Simulation summary

r2SCAN+rVV10 predicts that the ligand transfer F* + GeCl4 → Cl* + GeFCl3, which hands Cl to a top Hf atom (originally bonded to 5 F and 1 O) on amorphous HfO$_{2}$ (6.7 F nm⁻²) (1.19 nm² slab cell) (remark: one patch of a glass that a learned potential made; the surface is metastable, as it has a lower form) has a Bader charge of the reacting Hf atom at the transition state of 2.78 e, a Bader charge of the reacting F atom at the transition state of -0.75 e, a Bader charge of the reacting Ge atom at the transition state of 2.08 e and a Bader charge of the reacting Cl atom at the transition state of -0.58 e.